Computed values

Q: What does HISS give for La on Hf's site near the interface of monoclinic HfO2(001) on amorphous SiO2 (in monoclinic HfO2, 0.9 Å from interface 2, at a 7-O coordinated site) (remark: one site in one model; shallow levels aren't counted)?
A: The stable charge with the Fermi level at the VBM of monoclinic HfO2 is 1 e and the stable charge with the Fermi level at the CBM of monoclinic HfO2 is -1 e.